SevenNet-l3i5 (machine-learned potential) run on Ni₃Pd₃Sn₂ (space group Pmm2) finished: cell volume per atom = 15.0 Å³ per atom
DFT (LDA) run on La2O3 (space group P-3m1), +2.4% biaxial strain in the (10-10) plane, other dimensions held finished: calculated energy band gap = 3.68 eV; vs measured: unstrained La2O3 (hexagonal, P-3m1): band gap 5.8 eV
DFT-PBE run on La₂MgO₆Ti (space group P2₁/c), biaxially strained by +1.5% in the (001) plane finished: ΔE vs. the undeformed cell = 4.149 meV/atom, average in-plane normal stress (+ tensile, − compressive) = 3.725 GPa
AM05 run on B₂NP (space group R3m) (remark: doubtful: the gap is so narrow that the bands may be crossed or inverted) finished: calculated energy band gap = 0.06 eV